Simulation summary

the aqueous equilibrium [Cu(C6H5O7)(H2O)3]⁻ ⇌ [Cu(C6H5O7)(OH)(H2O)]²⁻ + H2O + H⁺, ligand, in any protonation state: citrate
functional: LC-ωPBE-D3(BJ)/SMD//B3LYP-D4 with no outer waters and a literature proton hydration energy
remark: the same calculation in ωB97M-V/SMD missed its lab check; the method's mean absolute error on like measurements is 4.1 log units
pKa at 25 °C: 9.4

[NiCl2(H2O)4] = [NiCl2(OH)(H2O)3]⁻ + H⁺ in aqueous solution
functional: PBE0-D3(BJ)/SMD//B3LYP-D4 with no outer waters and a literature proton hydration energy
remark: the same calculation in ωB97M-V/SMD missed its lab check; the method's mean absolute error on like measurements is 4.1 log units
pKa at 25 °C: 15.9

aqueous-phase deprotonation step [GeF3(OH)(H2O)2] → [GeF3(OH)2]⁻ + H2O + H⁺
functional: LC-ωPBE-D3(BJ)/SMD//B3LYP-D4 with no outer waters and a literature proton hydration energy
remark: the same calculation in ωB97M-V/SMD missed its lab check; the method's mean absolute error on like measurements is 4.1 log units
pKa at 25 °C: -4.1

[PtCl3(OH)(H2O)2] = [PtCl3(OH)2(H2O)]⁻ + H⁺ in aqueous solution
functional: PBE0-D3(BJ)/SMD//B3LYP-D4 with no outer waters and a literature proton hydration energy
remark: the same calculation in ωB97M-V/SMD missed its lab check; the method's mean absolute error on like measurements is 4.1 log units; a species may have a lower form
pKa at 25 °C: 2.2

dissociation of [Zn(C5H7O2)(H2O)4]⁺ into [Zn(C5H7O2)(OH)(H2O)3] and H⁺ in aqueous solution, ligand, in any protonation state: acetylacetonate
functional: r²SCAN-D4/SMD//B3LYP-D4 with no outer waters and a literature proton hydration energy
remark: the same calculation in ωB97M-V/SMD missed its lab check; the method's mean absolute error on like measurements is 4.0 log units
pKa at 25 °C: 11.1

dissociation of [Y(H2O)8]³⁺ into [Y(OH)(H2O)7]²⁺ and H⁺ in water
functional: ωB97M-V/C-PCM//B3LYP-D4 with no outer waters and a literature proton hydration energy
remark: the same calculation in ωB97M-V/SMD missed its lab check
pKa at 25 °C: 2.5

aqueous-phase deprotonation step [MoO2(OH)2(H2O)] → [MoO3(OH)]⁻ + H2O + H⁺
functional: PBE0-D3(BJ)/SMD//B3LYP-D4 with 12 explicit outer waters
remark: the same calculation in ωB97M-V/SMD missed its lab check; the method's mean absolute error on like measurements is 2.2 log units
pKa at 25 °C: -3.6

deprotonation of aqueous [Ni(C4H4O6)(H2O)5] to give [Ni(C4H3O6)(H2O)3]⁻, 2 H2O and H⁺, ligand, in any protonation state: L-tartrate
functional: r²SCAN-D4/SMD//B3LYP-D4 with no outer waters and a literature proton hydration energy
remark: the same calculation in ωB97M-V/SMD missed its lab check; the method's mean absolute error on like measurements is 4.0 log units
pKa at 25 °C: 11.1

acid dissociation [WF6(OH)]⁻ ⇌ [WOF6]²⁻ + H⁺ in aqueous solution
functional: ωB97M-V/SMD//B3LYP-D4 with no outer waters and a literature proton hydration energy
remark: this method missed its lab check; the method's mean absolute error on like measurements is 4.1 log units
pKa at 25 °C: -8.5
standard Gibbs energy of reaction at 25 °C: -48.6 kJ/mol

[Ag(C6H5N3)(H2O)3]⁺(aq) ⇌ [Ag(C6H4N3)(H2O)](aq) + 2 H2O + H⁺(aq), ligand, in any protonation state: benzotriazole
functional: ωB97M-V/SMD//B3LYP-D4 with no outer waters and a literature proton hydration energy
remark: this method missed its lab check; the method's mean absolute error on like measurements is 4.1 log units; a structure keeps a stray imaginary mode
pKa at 25 °C: -0.2
standard Gibbs energy of reaction at 25 °C: -1.3 kJ/mol

[Ta(C6H4O2)(OH)3(H2O)] = [TaO(C6H4O2)(OH)2(H2O)]⁻ + H⁺ in aqueous solution, ligand, in any protonation state: catecholate
functional: ωB97M-V/SMD//B3LYP-D4 with 12 explicit outer waters
remark: this method missed its lab check; the method's mean absolute error on like measurements is 1.6 log units
pKa at 25 °C: 4.5
standard Gibbs energy of reaction at 25 °C: 25.5 kJ/mol

acid dissociation [Ta(O2)2(OH)2(H2O)]⁻ ⇌ [Ta(O2)2(OH)3]²⁻ + H⁺ in aqueous solution, ligand, in any protonation state: peroxide
functional: DLPNO-CCSD(T)/CBS//B3LYP-D4 plus ωB97M-V/SMD solvation with no outer waters and a literature proton hydration energy
remark: the same calculation in ωB97M-V/SMD missed its lab check; the method's mean absolute error on like measurements is 4.4 log units
pKa at 25 °C: 10.5

dissociation of [Co(C3H4N2)(H2O)5]³⁺ into [Co(C3H3N2)(H2O)5]²⁺ and H⁺ in water, ligand, in any protonation state: imidazole
functional: ωB97M-V/SMD//B3LYP-D4 with no outer waters and a literature proton hydration energy
remark: this method missed its lab check; the method's mean absolute error on like measurements is 4.1 log units; a ligand is largely a radical, so the oxidation state is only formal; a species may have a lower form
pKa at 25 °C: -7.6
standard Gibbs energy of reaction at 25 °C: -43.5 kJ/mol

the aqueous equilibrium [NbOCl(OH)2(H2O)2] ⇌ [NbOCl(OH)3(H2O)]⁻ + H⁺
functional: PBE0-D3(BJ)/SMD//B3LYP-D4 with 12 explicit outer waters
remark: the same calculation in ωB97M-V/SMD missed its lab check; the method's mean absolute error on like measurements is 2.2 log units
pKa at 25 °C: 1.2

deprotonation of aqueous [VOF2(OH)(H2O)2] to give [VO2F2]⁻, 2 H2O and H⁺
functional: LC-ωPBE-D3(BJ)/SMD//B3LYP-D4 with no outer waters and a literature proton hydration energy
remark: the same calculation in ωB97M-V/SMD missed its lab check; the method's mean absolute error on like measurements is 4.1 log units
pKa at 25 °C: -5.6

formation of [Ge(H3SiO4)(OH)4]⁻ from [Ge(H3SiO4)(OH)3] and H2O in aqueous solution with release of H⁺, ligand, in any protonation state: silicate
functional: r²SCAN-D4/SMD//B3LYP-D4 with no outer waters and a literature proton hydration energy
remark: the same calculation in ωB97M-V/SMD missed its lab check; the method's mean absolute error on like measurements is 4.0 log units
pKa at 25 °C: 7.0